Calculated properties

When Co9NbTa2 in P4/mmm (uniaxial ε_[110] = +1.5%, ε⊥ = 0) is calculated with SevenNet-0 (machine-learned potential), the strain energy Es is 2.584 meV atom⁻¹ and the longitudinal stress in uniaxial tension (+) or compression (−) is 4.428 GPa.

We ran PET-MAD-S 1.6 (machine-learned potential) on In2Ga2As3Sb in Pm (+1% biaxial strain in the (001) plane) and found that its strain energy Es is 1.791 meV atom⁻¹ and its mean biaxial stress (tension positive) is 1.058 GPa.

We ran PET-MAD-S 1.6 (machine-learned potential) on perovskite TaSrNO2 (-2.4% isotropic strain within the (001) plane) and found that its strain energy Es is 17.06 meV atom⁻¹ and its mean biaxial stress (tension positive) is -9.140 GPa.

We ran r2SCAN+D4 on hexagonal lanthanum oxide (-0.75% isotropic strain within the (10-10) plane) and found that its strain energy Es is 0.841 meV atom⁻¹ and its mean biaxial stress (tension positive) is -0.941 GPa.